Computed values

- (0 1 1) orthorhombic Co2FeO4 surface [Imma], a half-occupied layer of Fe termination above Co, from the bulk band edges: r²SCAN+U ionization energy 4.2 eV
- Ba4Nb2O9 [P63/m], interstitial O: r²SCAN with HSE06 band edges (remark: further charges may be stable) zero-phonon energy for electron capture at a centre of charge 0 2.82 eV, d_FC (electron capture, initial charge state 0) 2.66 eV
- Ba3LaPt2O9 [C2/c], (110) surface, ending in BaO (out of BaPtO) over Ba (out of BaPt), O, 2 O, Pt (out of BaPt), Pt (out of BaPtO) and 2 O: r2SCAN directionally averaged tensile surface stress 0.9 N/m
- cubic antiperovskite Ca3GeO [Pm-3m], neutral O vacancy, O-rich: r2SCAN formation energy 7.4 eV
- orthorhombic ZnGaON [Pca21], Ni(Zn) center: HSE06 (+/0) CTL above the VBM 0.51 eV, (+/0) CTL below the CBM 2.16 eV
- monoclinic Y3NTe3 [P21/c], neutral Vac(Y) center, 4e (0.34, 0.09, 0.8), Y-rich environment: r²SCAN+rVV10 formation energy 7.0 eV
- Cu2Si0.75Ge0.25Se3 [Cc], random mixed crystal: r2SCAN atomic volume 21 Å3/atom
- Sr3ZnTa2O9 [P-3m1], (10-11) surface, ending in half a plane of ZnO2 over SrO: r2SCAN outward shift δz of outer Zn atoms with respect to mid-slab -0.56 Å
- (1 1 0) tetragonal Ho2CdGe2 surface [P4/mbm], Ho termination above 2 Cd and, on the other side, Ge termination above Ho2Ge2: r2SCAN mean specific surface energy 1.27 J m-2, directionally averaged mean tensile surface stress f 1.5 N/m
- zircon-type HfSiO4, Zn(i) center: DD-RSH-CAM 0–0 transition energy for hole capture starting from charge state +1 6.56 eV, E_rel (h⁺ capture at q = +1) 1.29 eV, mean phonon energy of the q → q + 1 hole-capture transition with q = +1 80 meV, classical hole capture barrier from the configuration coordinate diagram (initial charge +1) 5.38 eV, luminescence band maximum for radiative capture of a hole by the defect with charge +1 5.27 eV, luminescence band width at 300 K for capture of a hole by the defect with charge +1 0.79 eV
- monoclinic Bi10Mo3O24 [C2], Nb(Mo) center, Wyckoff site 4c, atomic coordinates 0.13, 0.96, 0.93: HSE06 (+/-) CTL above the VBM 0.73 eV, (+/-) CTL below the CBM 3.09 eV
- (0 0 1) orthorhombic InGaAlSb3 surface [Imm2], Sb termination above Ga, Sb and Al, from the bulk band edges: r²SCAN+rVV10 electron affinity (EA) 4.7 eV
- monoclinic SrTe2F10 [C2/c], F(i) center: HSE06 (+/0) CTL above the VBM 2.20 eV, (+/0) CTL below the CBM 4.36 eV, (0/-) CTL above the VBM 2.24 eV, (0/-) CTL below the CBM 4.31 eV
- BaSi4O9 [P-6c2], Al on Si's site, site 2c at 1/3 2/3 0: r²SCAN with HSE06 band edges (remark: further charges may be stable) emission FWHM at 300 K for electron capture in charge state 0 0.81 eV
- (1 0 1) tetragonal Zr4N3 surface [I4/mmm], a half-occupied layer of Zr termination above ZrN: r2SCAN directionally averaged tensile surface stress 1.4 N/m
- SbO(AsO4) [P212121], Sb vacancy: r²SCAN with HSE06 band edges number of unpaired electrons per defect of charge +3 2, number of unpaired electrons per defect of charge +2 1, number of unpaired electrons per defect of charge +1 0.00, number of unpaired electrons per defect of charge 0 1, number of unpaired electrons per defect of charge -1 0.00, number of unpaired electrons per defect of charge -2 1